Calculated properties

L12 FePd3 (Pm-3m) / PBE / DOS within ~0.2 eV of E_F 0.848 states/eV per atom / average electron speed at the Fermi level 3.093 10⁵ m/s / spin polarisation in the vicinity of the Fermi level -46.80 % / largest local magnetic moment (spin contribution) 3.300 Bohr magnetons; vs experiment: ordered moment 2.73 μB (Cu3Au type, for Fe, 300 K, neutron diffraction and magnetization)
VGe2 (P6222), (0001) surface, 6.6 Å film / PBEsol / DOS within ~0.2 eV of E_F 0.935 states/eV per atom / spin polarisation in the vicinity of the Fermi level 3.09 % / largest local magnetic moment (spin contribution) 1.155 Bohr magnetons
IrTiO4 (Cmmm, No. 65), (100) face, 9.6 Å slab / PBE / DOS within ~0.2 eV of E_F 0.630 states/eV per atom
ZnCu (R-3m, No. 166), (10-10) face, 3.8 Å slab / PBE (remark: doubtful) / DOS within ~0.2 eV of E_F 0.400 states/eV per atom
PdRuSi4 (R-3m, No. 166), (11-20) face, 8.1 Å slab / PBEsol / DOS within ~0.2 eV of E_F 0.420 states/eV per atom
HfTiCN (P4/mmm, No. 123) / PBE / DOS within ~0.2 eV of E_F 0.293 states/eV per atom / average electron speed at the Fermi level 6.701 10⁵ m/s
VAlSe4 (P2/m, No. 10), 2D sheet, layer count 1 / optB86b-vdW (remark: doubtful) / DOS within ~0.2 eV of E_F 0.393 states/eV per atom
TaHfSe4 (C2/m, No. 12) / LDA / DOS within ~0.2 eV of E_F 0.360 states/eV per atom
AlIn2NSb2 (I-4m2, No. 119), (100) face, 8.2 Å slab / PBE / DOS within ~0.2 eV of E_F 0.156 states/eV per atom
titanium monoxide (P-6m2, No. 187), (11-20) face, 7.0 Å slab / PBEsol / DOS within ~0.2 eV of E_F 0.870 states/eV per atom
AlZr (P-6m2), (11-20) surface, 6.1 Å film / r2SCAN / DOS within ~0.2 eV of E_F 0.565 states/eV per atom
WC-type NbN (P-6m2), (11-20) surface, 5.9 Å film / LDA / DOS within ~0.2 eV of E_F 0.650 states/eV per atom
NiCo (R-3m, No. 166) / PBEsol / DOS within ~0.2 eV of E_F 1.085 states/eV per atom / average electron speed at the Fermi level 3.423 10⁵ m/s / spin polarisation in the vicinity of the Fermi level -71.43 % / largest local magnetic moment (spin contribution) 1.618 Bohr magnetons; vs experiment: NiCo (Fm-3m): ordered moment 1.8 μB (for Co, neutron diffraction)
IrPtAu2 (P-6m2), (11-20) surface, 4.1 Å film / LDA (remark: doubtful) / DOS within ~0.2 eV of E_F 1.312 states/eV per atom
PtPdSi2 (Pmn21), (100) surface, 7.1 Å film / PBE / DOS within ~0.2 eV of E_F 0.393 states/eV per atom
rutile vanadium dioxide, (100) face, 4.6 Å slab / PBEsol / DOS within ~0.2 eV of E_F 0.388 states/eV per atom / spin polarisation in the vicinity of the Fermi level 97.00 % / largest local magnetic moment (spin contribution) 1.020 Bohr magnetons